First-principles data

According to ωB97M-V//ωB97X-D3(BJ), the gas-phase reaction Al(CH3CH(CH3)O)(CH3)2 + Si(NH2)(OSiH3)3 → Al(NHSi(OSiH3)3)(CH3CH(CH3)O)(CH3) + CH4 (second reactant: a molecular model of an amino group on oxide; surface modeled: silicon oxynitride) has an Eckart tunnelling factor κ at 100 °C for the highest TS of 1, an Eckart tunnelling factor κ at 200 °C for the highest TS of 1, an Eckart tunnelling factor κ at 300 °C for the highest TS of 1 and an Eckart tunnelling factor κ at 400 °C for the highest TS of 1. At the ωB97M-V//ωB97X-D3(BJ) level, the gas-phase protolysis SiF4 + N2H4 → SiF3NHNH2 + HF shows an Eckart tunnelling factor κ at 100 °C for the highest TS of 1.4, an Eckart tunnelling factor κ at 200 °C for the highest TS of 1.2, an Eckart tunnelling factor κ at 300 °C for the highest TS of 1.1 and an Eckart tunnelling factor κ at 400 °C for the highest TS of 1.1. At the ωB97M-V//ωB97X-D3(BJ) (ωB97X-V for some structures) level, the gas-phase reaction WCl5 + cyclo[CH2SiH2CH2SiH2] → W(CH2SiH2CH2SiH2Cl)Cl4 (second reactant: a molecular model of a carbosilane ring of two Si; surface modeled: a low-k organosilicate) shows an Eckart tunnelling factor κ at 100 °C for the highest TS of 1, an Eckart tunnelling factor κ at 200 °C for the highest TS of 1, an Eckart tunnelling factor κ at 300 °C for the highest TS of 1 and an Eckart tunnelling factor κ at 400 °C for the highest TS of 1. According to ωB97M-V//ωB97X-D3(BJ) (ωB97X-V for some structures), the vapor-phase oxidative addition (OA) step Ru(C<sub>6</sub>H<sub>6</sub>) + CH<sub>3</sub>OH → RuH(C<sub>6</sub>H<sub>6</sub>)(CH<sub>3</sub>O) has a ratio of the Eckart tunneling-corrected to the uncorrected rate constant at 100 °C (highest TS, singlet pathway) of 1.8, a ratio of the Eckart tunneling-corrected to the uncorrected rate constant at 200 °C (highest TS, singlet pathway) of 1.5, a ratio of the Eckart tunneling-corrected to the uncorrected rate constant at 300 °C (highest TS, singlet pathway) of 1.3 and a ratio of the Eckart tunneling-corrected to the uncorrected rate constant at 400 °C (highest TS, singlet pathway) of 1.2. According to ωB97M-V//ωB97X-D3(BJ), the gas-phase protolysis AlH(CH3)2 + HCl → AlH(CH3)Cl + CH4 has an Eckart tunnelling factor κ at 100 °C for the highest TS of 1.2, an Eckart tunnelling factor κ at 200 °C for the highest TS of 1.1, an Eckart tunnelling factor κ at 300 °C for the highest TS of 1.1 and an Eckart tunnelling factor κ at 400 °C for the highest TS of 1.1. According to ωB97M-V//ωB97X-D3(BJ), the gas-phase reaction HfCp2Cl2 + SiH(OSiH3)3 → Hf(Si(OSiH3)3)Cp2Cl + HCl (second reactant: a molecular model of a hydride; surface modeled: silica) has an Eckart tunnelling factor κ at 100 °C for the highest TS of 1.3, an Eckart tunnelling factor κ at 200 °C for the highest TS of 1.2, an Eckart tunnelling factor κ at 300 °C for the highest TS of 1.1 and an Eckart tunnelling factor κ at 400 °C for the highest TS of 1.1. At the ωB97M-V//ωB97X-D3(BJ) level, the gas-phase reaction Mo(MeCp)(CO)2(NO) + Si(OH)4 → Mo(OSi(OH)3)(CO)2(NO) + MeCpH (second reactant: a molecular model of a silanol, in a model with no Si-H; surface modeled: silica; MeCpH: 1-methylcyclopentadiene) (remark: another of the model's groups binds in the highest saddle, which may lie too low) shows an Eckart tunnelling factor κ at 100 °C for the highest TS of 1, an Eckart tunnelling factor κ at 200 °C for the highest TS of 1, an Eckart tunnelling factor κ at 300 °C for the highest TS of 1 and an Eckart tunnelling factor κ at 400 °C for the highest TS of 1. According to ωB97M-V//ωB97X-D3(BJ), the gas-phase oxidative addition of H2O to Mo(CO)5 to form MoH(OH)(CO)5 has an Eckart tunnelling factor κ at 100 °C for the highest TS of 2.4, an Eckart tunnelling factor κ at 200 °C for the highest TS of 1.7, an Eckart tunnelling factor κ at 300 °C for the highest TS of 1.4 and an Eckart tunnelling factor κ at 400 °C for the highest TS of 1.3.